DFT results

| compound | symmetry | functional | heat of formation [eV per atom] |
|---|---|---|---|
| Mg4Pt2GaSi | P-6m2 | PET-OMAD-S (machine-learned potential) | -0.6 |